Simulation summary

Li$_2$MoO$_4$ (#122)
functional: HSE06 hybrid DFT
computed lowest direct bandgap: 5.70 eV